Sr₂CoGe₂O₇ (space group P4̄2₁m) | DFT-HSE06 | calculated least direct gap 3.52 eV
PdBrCl₃ (space group P1) | DFT-HSE06 | calculated least direct gap 1.55 eV | calculated band gap with spin-orbit coupling 1.48 eV